Simulation summary

Crystal & Symmetry & Method & G [GPa] & Young's modulus [GPa] \\
\hline
Ba2HfO4 & I4/mmm & r2SCAN+rVV10 & 63 & 162 \\
CuSn$_{2}$As$_{3}$ & Cc & DFT-PBEsol & 28 & 73 \\
wurtz-stannite Cu$_{2}$MgSiS$_{4}$ & - & r2SCAN+U & 31 & 81 \\
FeIr & P-6m2 & DFT-r2SCAN & 124 & 320 \\
YbAuIn & P-62m & DFT-r2SCAN & 29 & 77 \\
NaV$_{2}$O$_{4}$ & Pmmn & r2SCAN+U & 43 & 110 \\
Pd$_{2}$Au$_{3}$In$_{3}$ & P-62m & r2SCAN+rVV10 & 40 & 108 \\
Y$_{3}$Cu$_{2}$In$_{3}$ & P-62m & r2SCAN+rVV10 & 37 & 95 \\
AgUF$_{6}$ & P4$_{2}$/m & r2SCAN+U & 16 & 43 \\
Ta3Mo & Immm & DFT-r2SCAN & 73 & 197 \\
Al2C & P63/mmc & DFT-r2SCAN & 102 & 243 \\
ordered Ta$_{0.5}$Nb$_{1.5}$GaC & P3m1 & DFT-r2SCAN & 115 & 288 \\